a-InGaZnO4 (cooling rate 270 K/ps), O atom (bonded to 1 In, 1 Ga and 2 Zn at 1.86 to 2.22 Å), pristine, quenched model 6; HSE06 on r²SCAN geometries (remark: such values missed their lab check; a learned potential made the glass); ¹⁷O quadrupole coupling C_Q (eQV_zz/h): 4.04 MHz